Computed values

Task: estimate the r2SCAN result for Pr12Pt7In in I4/mcm.
Answer: electronic DOS at the Fermi energy 0.74 per eV per atom

Q: What does r2SCAN give for La3GeC in Pmc2_1?
A: The electronic DOS at the Fermi energy is 0.68 per eV per atom.

Q: What does r2SCAN give for Ba2Ir3InSn4 in P-4m2?
A: The electronic DOS at the Fermi energy is 0.68 per eV per atom.

Q: What does r2SCAN give for Y12ScIn3 in P4/mmm?
A: The electronic DOS at the Fermi energy is 0.83 per eV per atom.

Task: estimate the r2SCAN result for La2NbIr3Ge4 in P-4m2.
Answer: electronic DOS at the Fermi energy 0.65 per eV per atom

Q: What does r2SCAN give for La2Pd2Zn15 in R-3m?
A: The electronic DOS at the Fermi energy is 0.35 per eV per atom.

Q: What does r2SCAN give for ordered ScIn0.5Al2.5 in Amm2?
A: The electronic DOS at the Fermi energy is 0.47 per eV per atom.

Task: estimate the r2SCAN result for Ag2Au3Sn2 in C2/m.
Answer: electronic DOS at the Fermi energy 0.33 per eV per atom

Q: What does r2SCAN give for ordered Zr2Sn0.5Si0.5 in P4/mcc?
A: The electronic DOS at the Fermi energy is 0.45 per eV per atom.

Task: estimate the r2SCAN result for ScNb2C2 in C2/c.
Answer: electronic DOS at the Fermi energy 0.37 per eV per atom

Q: What does r2SCAN give for ScPdAl2 in Cmcm?
A: The electronic DOS at the Fermi energy is 0.42 per eV per atom.

Task: estimate the r2SCAN result for Ti6AuSb2 in P-62m.
Answer: electronic DOS at the Fermi energy 0.74 per eV per atom